DFT results

## YMn2Si2 in I4/mmm
PBEsol results
maximum current spin polarization in any direction (electron–phonon scattering only): 0.00 %
absolute value of the average spin polarisation of the phonon-limited current: 0.00 %
ρ_el-ph (T = 300 K, lowest-resistivity direction): 25.82 μΩ·cm

## Fe3GaSn2 in P6/mmm
PBEsol results
maximum current spin polarization in any direction (electron–phonon scattering only): 0.00 %
absolute value of the average spin polarisation of the phonon-limited current: 0.00 %
ρ_el-ph (T = 300 K, lowest-resistivity direction): 10.83 μΩ·cm